monoclinic Pd6MnNiS8 (P2/m)
functional: MACE-MPA-0 (machine-learned potential)
VRH shear modulus G: 30.07 GPa
Young's modulus E in the Hill approximation: 82.68 GPa
ω_max(Γ) of the simulation cell: 381.3 1/cm
mixing energy relative to Pd3NiS4 and Pd3MnS4 in the P42/m structure: -0.244 meV per atom
Poisson's ratio from the Hill-averaged bulk and shear moduli: 0.375
longitudinal sound velocity vl (polycrystalline): 5.060 km s⁻¹

hexagonal K3AgF4 (P63/mmc)
functional: PET-MAD-S 1.6 (machine-learned potential)
VRH shear modulus G: 17.61 GPa
Young's modulus E in the Hill approximation: 46.17 GPa
elastic stiffness constant C11: 58.59 GPa
elastic stiffness constant C12: 32.34 GPa
elastic stiffness constant C13: 27.08 GPa
elastic stiffness constant C33: 77.81 GPa

trigonal RbAu3Se2 (P-3m1)
functional: PET-OMat-S+D3(BJ) (machine-learned potential)
remark: doubtful: it relaxed to a cell whose proportions differ from the given one's by over 8%
VRH shear modulus G: 8.17 GPa
Young's modulus E in the Hill approximation: 21.31 GPa
elastic stiffness constant C11: 29.12 GPa
elastic stiffness constant C12: 14.74 GPa
elastic stiffness constant C13: 14.04 GPa
elastic stiffness constant C33: 21.49 GPa

tetragonal Na3TaS4 (I-42m)
functional: SevenNet-0 (machine-learned potential)
VRH shear modulus G: 5.30 GPa
Young's modulus E in the Hill approximation: 14.73 GPa
elastic stiffness constant C11: 27.17 GPa
elastic stiffness constant C12: 17.77 GPa
elastic stiffness constant C13: 19.75 GPa
elastic stiffness constant C33: 32.31 GPa

triclinic AgZnGaSe3 (P1)
functional: DFT-HSE06
VRH shear modulus G: 22.45 GPa
Young's modulus E in the Hill approximation: 59.51 GPa
Poisson's ratio from the Hill-averaged bulk and shear moduli: 0.325
longitudinal sound velocity vl (polycrystalline): 3.997 km s⁻¹
vt (polycrystal): 2.035 km s⁻¹
Debye temperature from elastic wave velocities: 233.8 K

Sr2NiF6 (P-3m1)
functional: DFT-HSE06
VRH shear modulus G: 36.59 GPa
Young's modulus E in the Hill approximation: 95.89 GPa
elastic stiffness constant C11: 130.6 GPa
elastic stiffness constant C12: 50.23 GPa
elastic stiffness constant C13: 65.84 GPa
elastic stiffness constant C33: 135.2 GPa

monoclinic Cu2HfSe2Te (C2/m)
functional: PET-OMat-S (machine-learned potential)
VRH shear modulus G: 20.36 GPa
Young's modulus E in the Hill approximation: 52.16 GPa
Poisson's ratio from the Hill-averaged bulk and shear moduli: 0.281
longitudinal sound velocity vl (polycrystalline): 3.097 km s⁻¹
vt (polycrystal): 1.709 km s⁻¹
Debye temperature from elastic wave velocities: 198.0 K

trigonal Mg2SeI2 (P-3m1)
functional: PET-OMAD-S+D3(BJ) (machine-learned potential)
VRH shear modulus G: 23.64 GPa
Young's modulus E in the Hill approximation: 58.06 GPa
Poisson's ratio from the Hill-averaged bulk and shear moduli: 0.228

orthorhombic MgHg3STe3 (Amm2)
functional: DFT-PBEsol
VRH shear modulus G: 12.84 GPa
Young's modulus E in the Hill approximation: 35.03 GPa
ω_max(Γ) of the simulation cell: 269.8 1/cm
Poisson's ratio from the Hill-averaged bulk and shear moduli: 0.364
longitudinal sound velocity vl (polycrystalline): 2.978 km s⁻¹
vt (polycrystal): 1.376 km s⁻¹

hexagonal La3CoAl3Sn2 (P-62m)
functional: MACE-MPA-0 (machine-learned potential)
VRH shear modulus G: 33.07 GPa
Young's modulus E in the Hill approximation: 83.64 GPa
elastic stiffness constant C11: 81.85 GPa
elastic stiffness constant C12: 46.85 GPa
elastic stiffness constant C13: 38.17 GPa
elastic stiffness constant C33: 128.9 GPa

tetragonal LaPdSi (I41md)
functional: PET-OMAD-S (machine-learned potential)
VRH shear modulus G: 19.35 GPa
Young's modulus E in the Hill approximation: 54.38 GPa
elastic stiffness constant C11: 110.9 GPa
elastic stiffness constant C12: 76.87 GPa
elastic stiffness constant C13: 90.65 GPa
elastic stiffness constant C33: 132.8 GPa

tetragonal BaPbTaNbO6 (I4/mmm)
functional: MACE-MPA-0 (machine-learned potential)
VRH shear modulus G: 58.99 GPa
Young's modulus E in the Hill approximation: 158.2 GPa
ω_max(Γ) of the simulation cell: 607.0 1/cm
mixing energy relative to BaPbTa2O6 and BaPbNb2O6 in the P4/mmm structure: -7.661 meV per atom
Poisson's ratio from the Hill-averaged bulk and shear moduli: 0.341
longitudinal sound velocity vl (polycrystalline): 5.391 km s⁻¹